When oxygen at the sulfur position (OS) in a sheet of BiSF (8.33% O doping) is calculated with HSE06, the thickness t measured between outermost atomic centres is 2.666 Å, the ⟨d⟩ from the doped site to its 3 NNs is 2.264 Å and the areal strain based on area per atom is -1.092 %.

We ran mBEEF on the (001) facet of BiGaO₃ (bismuth gallium oxide) (P2₁/c, monoclinic) (thickness t = 15.1 Å) (remark: doubtful: it includes the strain energy of another functional's geometry) and found that its γ_surf is 0.4 J/m2.

We ran r2SCAN+SOC on the (010) facet of CaRh₂B₂ (calcium rhodium boride) (Fddd, orthorhombic) (thickness t = 4.6 Å) and found that its γ_surf is 1.7 J/m2.

We ran LDA on Y3ZnGa2 (P-3m1) and found that its electronic density of states near the Fermi level (within about 0.4 eV) is 0.603 states/eV per atom.